Calculated properties

Compound  Symmetry  Case  Theory  Remark  Result
CaZn5O6  P3m1  -  LAK  -  hole mass (harmonic mean over directions) 1.017 m_e
tetragonal K2GeI4  I4/mmm, no. 139  -  HLE17  -  hole mass (harmonic mean over directions) 0.179 m_e
CdAuF5  P-1  -  hybrid DFT (HSE06)  doubtful  hole mass (harmonic mean over directions) 2.045 m_e
orthorhombic AlScBa3O6  Cmmm, no. 65  -  DFT-PBEsol  -  hole mass (harmonic mean over directions) 1.290 m_e; energy relative to the Cmcm order 2.118 meV/atom
rhombohedral ordered In0.5Ga0.25Al0.25Sb  R3m, no. 160  -  LAK  doubtful: the gap is so narrow that the bands may be inverted  hole mass (harmonic mean over directions) 0.075 m_e
monoclinic XeC2O4F2  C2/m, no. 12  -  SCAN+rVV10  doubtful  hole mass (harmonic mean over directions) 4.843 m_e
Cu2GaAlO4  P-3m1  +1.6% biaxial strain in the (0001) plane  DFT-PBEsol  doubtful: two programs disagree under PBEsol  hole mass (harmonic mean over directions) 3.723 m_e
triclinic C4Cl4S3  P-1, no. 2  -  HSE06+D3  doubtful  hole mass (harmonic mean over directions) 4.413 m_e